DFT results

At the r2SCAN+rVV10 level, a Pca2_1 HfO₂ (001) slab in vacuum (6 cation layers) (polar along c, 1×2 in-plane supercell, 2 ion pairs adsorbed (OH⁻ on the positive side, H⁺ on the negative side), 1 substitutional beryllium on hafnium sites and 1 oxygen vacancy per 52 Å² supercell, dopants in the cation plane nearest the positive polar surface) (remark: this method missed its lab check; includes a lasting rearrangement of the host; the doped film is only metastable with the dopants in the middle) shows a segregation energy from the film's middle (negative if favorable) of -1.371 eV per Be.